Calculated properties

formula; space group; method; mean atoms-in-molecules (AIM) basin volume for Ba [Å³]; mean atoms-in-molecules (AIM) basin volume for Au [Å³]; mean atoms-in-molecules (AIM) basin volume for Bi [Å³]
intermetallic BaAuBi2; Cmcm; r2SCAN+rVV10; 29.9; 28.7; 35.3